First-principles data

Q: What does PBEsol give for Cd$_{3}$Pb$_{2}$Sn$_{3}$S$_{8}$ (Pmm2, orthorhombic)?
A: The energy of formation is -0.48 eV/atom.